[optB88-vdW+SOC] PtNp (Cmcm, #63), +2% biaxial strain in the (001) plane: density of states within about 0.2 eV of the Fermi energy = 2.771 states/eV per atom, highest spin moment of any atom = 3.234 Bohr magnetons, magnitude of the largest atomic orbital magnetic moment = 3.250 Bohr magnetons
[optB88-vdW] Al3Cu2Ni (P4/mmm, #123): density of states within about 0.2 eV of the Fermi energy = 0.217 states/eV per atom
[r²SCAN] YAg4In (Cmmm): density of states within about 0.2 eV of the Fermi energy = 0.430 states/eV per atom
[GGA-PBEsol] AlIn2Sb3 (I4/mmm, #139), -3% uniaxial strain along [110]: density of states within about 0.2 eV of the Fermi energy = 0.540 states/eV per atom, strain energy Es = 9.836 meV atom⁻¹, uniaxial stress σ (positive in tension) = -4.165 GPa
[r²SCAN] InCuGe2O6 (R3, #146): density of states within about 0.2 eV of the Fermi energy = 0.438 states/eV per atom
[LAK] PbAlTi4C2 (P-6m2, #187): density of states within about 0.2 eV of the Fermi energy = 0.337 states/eV per atom
[LDA] GaRuMn2N (P4/mmm, #123): density of states within about 0.2 eV of the Fermi energy = 0.932 states/eV per atom, spin polarization near EF = -9.91 %, highest spin moment of any atom = 1.615 Bohr magnetons
[GGA-PBEsol] ordered BaIn2.5Al1.5 (P-4m2, #115), -0.75% biaxial strain in the (001) plane (remark: doubtful): density of states within about 0.2 eV of the Fermi energy = 0.267 states/eV per atom
[r²SCAN] D019 InTi3 (P6_3/mmc, #194), +1% uniaxial strain along [1-100], other dimensions held: density of states within about 0.2 eV of the Fermi energy = 0.870 states/eV per atom, strain energy Es = 0.633 meV atom⁻¹, uniaxial stress σ (positive in tension) = 1.748 GPa
[r²SCAN] Ti3MoCu2 (P-3m1): density of states within about 0.2 eV of the Fermi energy = 1.066 states/eV per atom
[SCAN+rVV10] VSnS2Se2 (C2/m): density of states within about 0.2 eV of the Fermi energy = 0.233 states/eV per atom, spin polarization near EF = 65.20 %, highest spin moment of any atom = 1.310 Bohr magnetons
[GGA-PBEsol] PdZrSi (P-62m, #189): density of states within about 0.2 eV of the Fermi energy = 0.437 states/eV per atom
[GGA-PBEsol] Hf4CrC2Te (P-6m2): density of states within about 0.2 eV of the Fermi energy = 0.393 states/eV per atom, spin polarization near EF = 20.35 %, highest spin moment of any atom = 2.468 Bohr magnetons
[GGA-PBEsol] AgCo (R-3m, #166), at 4 GPa: density of states within about 0.2 eV of the Fermi energy = 1.133 states/eV per atom, mean Fermi velocity ⟨vF⟩ = 3.200 10⁵ m/s, spin polarization near EF = -74.45 %, highest spin moment of any atom = 1.724 Bohr magnetons, orbital moment of the most magnetic element = 0.089 Bohr magnetons
[MVS] In4NPAs2 (P3m1, #156), at 2 GPa: density of states within about 0.2 eV of the Fermi energy = 0.041 states/eV per atom
[GGA-PBEsol] HfTa2NiSi4 (Pmm2), at 3 GPa: density of states within about 0.2 eV of the Fermi energy = 0.345 states/eV per atom
[MS-B86bl] Cu3Rh (I4/mmm, #139), +3.6% shear strain between [100] and [001]: density of states within about 0.2 eV of the Fermi energy = 0.699 states/eV per atom, mean Fermi velocity ⟨vF⟩ = 2.131 10⁵ m/s
[HSE12s] Cu3Pt2Ir (Pmmm, #47), on the lattice of CoPt2Cu3: density of states within about 0.2 eV of the Fermi energy = 0.435 states/eV per atom
[GGA-PBEsol] PdRuY (Imma, #74): density of states within about 0.2 eV of the Fermi energy = 0.718 states/eV per atom
[GGA-PBEsol] Co4Rh3Ni (P4mm, #99): density of states within about 0.2 eV of the Fermi energy = 1.441 states/eV per atom, spin polarization near EF = -22.59 %, highest spin moment of any atom = 1.662 Bohr magnetons
[BEEF-vdW] RhMo3 (Pm-3n, #223), -0.75% biaxial strain in the (110) plane: density of states within about 0.2 eV of the Fermi energy = 1.339 states/eV per atom, strain energy Es = 2.256 meV atom⁻¹, half-trace of the in-plane stress tensor (compression negative) = -2.863 GPa
[r²SCAN] Cu2Ni (Cmcm, #63): density of states within about 0.2 eV of the Fermi energy = 0.463 states/eV per atom, GH = 66.41 GPa, isotropic Young's modulus in the Voigt–Reuss–Hill (VRH) scheme = 177.8 GPa, isotropic Poisson ratio (VRH) = 0.339, longitudinal sound speed in the polycrystalline material = 5.410 km/s, isotropic aggregate VS = 2.672 km/s
[r²SCAN] FeSi (P2_1/c, #14): density of states within about 0.2 eV of the Fermi energy = 0.493 states/eV per atom, spin polarization near EF = -80.42 %, highest spin moment of any atom = 1.119 Bohr magnetons
[r2SCAN+D3(BJ)] Zn4CuAg (C2/m, #12), -3% biaxial strain in the (100) plane: density of states within about 0.2 eV of the Fermi energy = 0.191 states/eV per atom, half-trace of the in-plane stress tensor (compression negative) = -3.615 GPa